DFT results

| formula | case | method | remark | minimum segregation energy over all sites, relative to a substitutional site in bulk Mo (negative if bound) [eV] |
|---|---|---|---|---|
| La at the Σ3 (111)[1-10] symmetric tilt grain boundary in bcc Mo | one solute atom per 0.69 nm² | RPBE | the same calculation in r2SCAN missed its lab check | -1.90 |
| interfacial Cr in the Mo(110)/Si$_3$N$_4$(0001) coincidence interface (beta polymorph of Si$_3$N$_4$) | interfacial solute density of one atom per 1.05 nm², 15:2 surface cells in coincidence at 19.5°, Si$_3$N$_4$ side strained by 3.6% and 1.5% | r²SCAN | not checked against measurements; an idealized interface, with no sites tried inside the Si3N4 | -0.72 |